formula & space group & functional & G [GPa] & elastic modulus [GPa] \\
\hline
Mg₂In₂Se₅ & P-3m1, trigonal & DFT (r2SCAN) & 15 & 37 \\